crystal, space group, case, functional, DOS near EF (about ±0.2 eV) [states/eV per atom]
SnBiSe3, P21/m, -, r2SCAN+SOC, 0.371
AuPd2InSn2, -, "(10-10) film, about 12 Å thick (on the ordered crystal's own axes)", r²SCAN, 0.357